DFT results

r2SCAN gives orthorhombic GaIn₄N₅ (Immm, #71) an effective mass of electrons of 0.10 m_e.
r2SCAN gives rhombohedral Sc₄HgSb₄S (R3m, #160) an effective mass of electrons of 0.45 m_e.
LAK predicts that cubic AlNaRbCsH₆ (F-43m, #216) has an effective mass of electrons of 0.40 m_e.
optB88-vdW gives AlGa2NO7 (Cm) (remark: doubtful) an effective mass of electrons of 5.74 m_e.
mTASK predicts that HfRhBi (F-43m) has an effective mass of electrons of 0.12 m_e.
r2SCAN gives rhombohedral Y₃Ga₂N₅ (R3m, #160) an effective mass of electrons of 0.18 m_e.
r2SCAN predicts that tetragonal RbCsSe (P4₂/mmc, #131) has an effective mass of electrons of 0.34 m_e.
r2SCAN+D3(BJ)-ATM gives NaN3 (I4/mcm) an effective mass of electrons of 0.97 m_e.
r2SCAN gives orthorhombic Al₂Ga₂InAs₅ (Imm2, #44) an effective mass of electrons of 0.08 m_e.
r2SCAN predicts that monoclinic Au₂RbCs₃P₂ (Pm, #6) has an effective mass of electrons of 0.42 m_e.
r2SCAN predicts that LiRhS2 (P-3m1) has an effective mass of electrons of 0.60 m_e.
r2SCAN predicts that orthorhombic SnSi₅Ge₄ (Imm2, #44) (remark: doubtful) has an effective mass of electrons of 0.26 m_e.
HSE06+D3(BJ) gives H2InI3Br2 (P1) an effective mass of electrons of 0.73 m_e.
r2SCAN predicts that monoclinic Zn₃Mg₃SiO₈ (C2/m, #12) has an effective mass of electrons of 0.32 m_e.
PBEsol+U gives orthorhombic Be₂CdS₂Se (Imm2, #44) an effective mass of electrons of 0.44 m_e.
LDA predicts that hexagonal Zn₂BeSeTe₂ (P6₃mc, #186) has an effective mass of electrons of 0.13 m_e.
r2SCAN gives monoclinic Bi₃K₃TeS₂Se₃ (Cm, #8) an effective mass of electrons of 0.22 m_e.
TASK predicts that trigonal RbGeSbI₆ (P312, #149) (remark: doubtful) has an effective mass of electrons of 1.42 m_e.
PBEsol+D3(BJ) gives rhombohedral ZnMgSeTe (R3m, #160) an effective mass of electrons of 0.13 m_e.
r2SCAN gives monoclinic Na₃KCsH₅ (Cm, #8) an effective mass of electrons of 0.72 m_e.
TM predicts that rhombohedral BaB₂SiO₆ (R-3, #148) has an effective mass of electrons of 1.16 m_e.
r2SCAN gives ZnPb3O4 (Pmm2) an effective mass of electrons of 0.72 m_e.
SCAN+rVV10 gives monoclinic PtTeF₂ (P2₁/m, #11) an effective mass of electrons of 0.43 m_e.
PBEsol predicts that triclinic Zn₂Cd₂Mg₂Se₃S₃ (P1, #1) has an effective mass of electrons of 0.15 m_e.
HSE06 gives orthorhombic Pb₂CdS₃ (Immm, #71) (remark: doubtful) an effective mass of electrons of 0.21 m_e.
PBEsol predicts that tetragonal Rb₄OSe (P4/mmm, #123) has an effective mass of electrons of 0.32 m_e.
MS-B86bl gives monoclinic Au₃Rb₂KCs₃Br₃ (Cm, #8) (remark: doubtful) an effective mass of electrons of 0.47 m_e.
r2SCAN+D3(BJ) predicts that trigonal H₂AsPZrO₆ (P3m1, #156) (remark: doubtful: two programs disagree under rVV10) has an effective mass of electrons of 0.96 m_e.
r2SCAN gives tetragonal PtBa₂H₄ (I4/mmm, #139) an effective mass of electrons of 0.53 m_e.
PBEsol gives Ag2GeCdCl6 (R3) an effective mass of electrons of 0.96 m_e.
OFR2 predicts that cubic Ga₂Si₂O₇ (Fd-3m, #227) has an effective mass of electrons of 0.27 m_e.
r2SCAN-L gives trigonal PtSnZrS₆ (P3m1, #156) an effective mass of electrons of 0.63 m_e.